Simulation summary

At the r2SCAN+rVV10 with HSE06 band edges level, the cubic BaS(100)/cubic antiperovskite K₃OI(100) interface shows a barrier height for holes going from BaS to K₃OI of -0.25 eV and a barrier height for electrons going from K₃OI to BaS of 0.46 eV.

At the r2SCAN+rVV10 level, β-SiB₃(110) grown on tetragonal InGaP₂(100) [zincblende (110)] shows an ideal work of separation (W_sep) of 2.07 J m-2, a shortest nearest-neighbor distance across the interface of 1.94 Å and an interfacial dipole energy of -0.84 eV.